Within PET-OMAD-S (machine-learned potential), α-quartz SiO2 is found to have a wavenumber of the lowest-lying optical phonon at the Brillouin zone centre (negative if imaginary) of 119.8 cm^-1.

TlAsF6 [R-3m, rhombohedral] was studied in DFT-r2SCAN, where its wavenumber of the lowest-lying optical phonon at the Brillouin zone centre (negative if imaginary) equals -41.82 cm^-1, its average ε∞ equals 2.335, its orientationally averaged refractive index in the long-wavelength limit equals 1.528 and its signed birefringence (nε − nω) equals 0.022.

CaScLi2Ga2 [P-3m1] (+1.5% biaxial strain in the (0001) plane) was studied in PET-OMat-S (machine-learned potential), where its wavenumber of the lowest-lying optical phonon at the Brillouin zone centre (negative if imaginary) equals 80.41 cm^-1.

Within DFT-PBEsol, Mn5Si [Cmmm, orthorhombic] (at p = 2 GPa) is found to have a wavenumber of the lowest-lying optical phonon at the Brillouin zone centre (negative if imaginary) of 132.5 cm^-1.

LaAgOSe [P4/nmm, tetragonal] (+2% uniaxial deformation along [001], cell otherwise fixed) was studied in DFT-HSE06, where its wavenumber of the lowest-lying optical phonon at the Brillouin zone centre (negative if imaginary) equals 39.20 cm^-1.

Within DFT-r2SCAN, Sn2GeSi [P3m1, trigonal] is found to have a wavenumber of the lowest-lying optical phonon at the Brillouin zone centre (negative if imaginary) of 33.19 cm^-1.

SnPb2O4 [P1, triclinic] (biaxially strained by +3% in the (001) plane) was studied in r2SCAN+rVV10, where its wavenumber of the lowest-lying optical phonon at the Brillouin zone centre (negative if imaginary) equals 51.57 cm^-1.

Within DFT-PBEsol, KGaSnS4 [I-4, tetragonal] (biaxially strained by +1.5% in the (001) plane) is found to have a wavenumber of the lowest-lying optical phonon at the Brillouin zone centre (negative if imaginary) of 68.74 cm^-1, an average ε∞ of 4.894, an orientationally averaged refractive index in the long-wavelength limit of 2.212 and a signed birefringence (nε − nω) of -0.071.

K2PtF6 [Fm-3m, cubic] was studied in DFT-PBEsol, where its wavenumber of the lowest-lying optical phonon at the Brillouin zone centre (negative if imaginary) equals -39.29 cm^-1, its average ε∞ equals 2.291, its orientationally averaged refractive index in the long-wavelength limit equals 1.513 and its signed birefringence (nε − nω) equals 0.000. When K2PtF6 (P-3m1) is measured, the refractive index is 1.532 (single crystal, middle principal value).

CsRb2PF6 [R3, rhombohedral] was studied in SevenNet-0 (machine-learned potential), where its wavenumber of the lowest-lying optical phonon at the Brillouin zone centre (negative if imaginary) equals 52.85 cm^-1.

Within PET-OMat-S (machine-learned potential), CaIr2BP [I4mm, tetragonal] is found to have a wavenumber of the lowest-lying optical phonon at the Brillouin zone centre (negative if imaginary) of 99.55 cm^-1.

ZrTaNb [I4mm, tetragonal] was studied in PET-OMat-S (machine-learned potential), where its wavenumber of the lowest-lying optical phonon at the Brillouin zone centre (negative if imaginary) equals 123.5 cm^-1.

Within PET-MAD-S 1.6 (machine-learned potential), Sr2PdH4 [I4/mmm, tetragonal] (same cell size and shape as Ca2PdH4) is found to have a wavenumber of the lowest-lying optical phonon at the Brillouin zone centre (negative if imaginary) of 119.7 cm^-1.

InGaBP3 [P63mc] (-3% biaxial strain in the (0001) plane) was studied in PET-OMAD-S (machine-learned potential), where its wavenumber of the lowest-lying optical phonon at the Brillouin zone centre (negative if imaginary) equals 40.71 cm^-1.

kotulskite (PdTe) (-0.75% [0001] uniaxial strain) was studied in DFT-PBEsol, where its wavenumber of the lowest-lying optical phonon at the Brillouin zone centre (negative if imaginary) equals 73.79 cm^-1.

NaLi5H4At2 [C222, orthorhombic] was studied in DFT-PBEsol, where its wavenumber of the lowest-lying optical phonon at the Brillouin zone centre (negative if imaginary) equals 47.98 cm^-1, its average ε∞ equals 4.969 and its orientationally averaged refractive index in the long-wavelength limit equals 2.229.